When Al3CoNiRu [No. 99] ((110)-plane biaxial strain: +1%) is calculated with WC, the near-Fermi-level density of states (DOS, window half-width ≈ 0.2 eV) is 0.398 states/eV per atom.
We ran DFT (LDA) on S2Se2TiW [No. 156] and found that its near-Fermi-level density of states (DOS, window half-width ≈ 0.2 eV) is 0.280 states/eV per atom.